Computed values

According to MACE-MPA-0+D3(BJ) (machine-learned potential), a neutral S vacancy (site 3 of 4) in WMoS4 (P-3m1) (48-atom cell, from the pure elements) has an E_form of 3.0 eV.
At the MACE-MPA-0 (machine-learned potential) level, Nb2MnSi6 (No. 21) (remark: without LO-TO splitting) shows a maximum zone-center phonon frequency (no LO-TO splitting) of 437 cm^-1.
According to HSE06@PBE, a (110) slab of ordered Cd0.5Zn0.5Te (film thickness ~9 Å) has a theoretical band gap of 2.4 eV.
Experimentally, the (110) surface of GaAs (F-43m) has an ionisation energy of 5.49 eV ((110) face, photothreshold). At the DFT-PBEsol level, zinc-blende GaAs(110) surface (No. 216) (8.1 Å thick film) shows a valence band maximum below the vacuum level of 4.9 eV.
According to HSEsol, ordered HgS0.5Se0.5(11-20) surface (No. 156) (6.4 Å thick film) has an E_vac − E_CBM of 4.2 eV.
At the PET-OMat-S (machine-learned potential) level, A15 Mo3Pt (Pm-3n) shows a shear modulus (VRH average) of 75.74 GPa, a Young's modulus (Voigt–Reuss–Hill average) of 206.2 GPa, an elastic tensor component C11 of 398.3 GPa, an elastic tensor component C12 of 171.6 GPa, an elastic tensor component C44 of 57.53 GPa and a Poisson's ratio (Voigt–Reuss–Hill average) of 0.361.
According to DFT (LDA), hexagonal WSi2(11-20) surface (No. 180) (3.1 Å thick film) (remark: doubtful: it includes the strain energy of another functional's geometry) has a specific surface energy of 2.4 J/m2.
According to DFT-PBE, Ge3As4 (No. 215) has an E_form of 0.0 eV/atom.
According to LAK, neutral niobium on the molybdenum site in Nb2MoN3 (No. 187) (24-atom supercell, referenced to the pure elements) (remark: doubtful: it includes the strain energy of another functional's geometry) has an E_form of -2.2 eV.
According to B3LYP, a bismuth atom occupying a titanium lattice site (site 3 of 3) in Ba2SrTi3O9 (No. 156) (substituted fraction x = 1/6) has a theoretical maximum gap around the Fermi energy of 1.771 eV, a theoretical energy gap between occupied and unoccupied states of 1.363 eV, a total spin magnetic moment of the cell of 1 μ_B and a largest local magnetic moment (spin contribution) of 0.194 μ_B.
According to DFT-PBE, ordered Sn0.5Ge0.5O2 (No. 65) has a theoretical energy gap between occupied and unoccupied states of 0.031 eV.
At the DFT-r2SCAN level, NaCuSe (P4/nmm) shows a theoretical maximum gap around the Fermi energy of 0.607 eV and a theoretical energy gap between occupied and unoccupied states of 0.607 eV.